Simulation summary

| Formula | Symmetry | Case | Functional | Remark | Result |
|---|---|---|---|---|---|
| Cs2MgSiTe4 | I-42m | - | r2SCAN+rVV10 | - | formation energy -0.90 eV/atom |
| Cu₂FeI₄ | I4̄2m | ion: Cu, by: vacancy | the learned potential PET-OMat (on structures that it relaxed and DFT didn't) | - | migration barrier for Cu by vacancies, by a learned potential 0.35 eV; migration barrier for Cu by vacancies in all three directions, by a learned potential 0.49 eV |
| Ba₃Si₄B₄O₁₇ | P1̄ | - | r²SCAN | - | calculated band gap 5.94 eV |
| Cs2SrPbI6 | P4/mmm | - | HSEsol | - | calculated least direct gap 2.89 eV; density 4.37 g/cm³ |
| ThFe₃Al₂ | P6/mmm | - | r²SCAN | - | largest atomic moment 2.60 μB; magnetisation 0.00 T; size of the spin polarisation at Fermi level 0.0 %; lead of parallel spins over the best other order -75 meV per magnetic atom |
| Tb₂Ir₂CuBe | C2/m | - | r²SCAN | 4f moments left out | net magnetic moment 0.00 μB/atom |
| RbVWCl₆ | Cm | - | r2SCAN+U+rVV10 | - | density 3.47 g/cm³; energy above competing phases 33 meV/atom |
| Ti₅SiBi₂ | I4/mcm | - | r²SCAN | - | volume 18.2 Å³/atom |